Calculations on a vanadium substitutional on Ti in tetragonal barium titanium oxide [P4mm] (chemical potentials referenced to the elemental phases) with r2SCAN with HSE06 band edges (remark: the perfect host is probably unstable at 0 K; not checked against measurements) yield a formation energy ΔE_f with the Fermi level at the center of the bandgap of 1.55 eV and a ground-state defect charge for E_F − E_V = E_g/2 of 1 e.
Calculations on Er on Pb's site in PbZrO3 [Pbam] (on the 4h site with 8 O neighbours at a mean 2.73 Å, with the pure elements as reservoirs) with rev-vdW-DF2 with HSE06 band edges (remark: the guest's 4f shell is frozen; not checked against measurements) yield a formation energy ΔE_f with the Fermi level at the center of the bandgap of -5.18 eV and a ground-state defect charge for E_F − E_V = E_g/2 of 1 e.
With DFT-HSE06, we obtain for Au on Ga's site in zinc-blende GaP [F-43m] (with the pure elements as reservoirs) (remark: not checked against measurements) a formation energy ΔE_f with the Fermi level at the center of the bandgap of 2.26 eV, a ground-state defect charge for E_F − E_V = E_g/2 of -1 e, a defect formation energy at the valence band maximum (q = 0) of 2.79 eV, a defect formation energy at the valence band maximum (q = -1) of 3.39 eV and a defect formation energy at the valence band maximum (q = -2) of 4.53 eV.
With rev-vdW-DF2 with HSE06 band edges, we obtain for a Rh_Ga center in luzonite-type Ga0.75Al0.25As (ordered structure, atoms exchanged with the bulk elements) (remark: not checked against measurements) a formation energy ΔE_f with the Fermi level at the center of the bandgap of 1.95 eV and a ground-state defect charge for E_F − E_V = E_g/2 of 0.00 e.